With HSE06, we obtain for Ca₂Zn₄AlGa₃ in C222, orthorhombic a computed band gap of 0.00 eV.
Calculations on Ag6Si2O7 in P2/c (+3% uniaxial strain along [010]) with mTASK yield a computed band gap of 0.95 eV.
With r²SCANh, we obtain for AgCd₂GaSe₄ in Cm, monoclinic (+2% biaxial strain in the (010) plane, other dimensions held) a computed band gap of 0.54 eV. As measured, unstrained AgCd2GaSe4 (phase not stated) has a band gap of 1.74 eV (77 K, approximate value).
Calculations on AgCuMgSiS4 in I-4 with HSE06 yield a computed band gap of 2.77 eV.
Calculations on TiSnSe2Te2 in P2/m with MGGAC yield a computed band gap of 0.00 eV.
Calculations on V₅Nb₃ in P4/mmm, tetragonal with r²SCAN yield a computed band gap of 0.00 eV.
Calculations on Ir₃Co₄ in Immm, orthorhombic (at 6 GPa) with r²SCAN yield a computed band gap of 0.00 eV.
Calculations on BaCaBiBr in R-3m, rhombohedral (on the lattice of BaCaSbBr) with LAK yield a computed band gap of 2.11 eV.
Calculations on Na₂TlPO₄ in I-42m, tetragonal with DSH yield a computed band gap of 6.16 eV.
With LDA, we obtain for Si2H4O2SSe in Pc a computed band gap of 2.90 eV.
With HSEsol, we obtain for Ba₂FePbS₆ in P4/mmm, tetragonal a computed band gap of 0.00 eV.
Calculations on RbAu2PSe4 in I222 (+1.5% biaxial strain in the (001) plane) with DD-r²SCANH+SOC yield a computed band gap of 2.70 eV.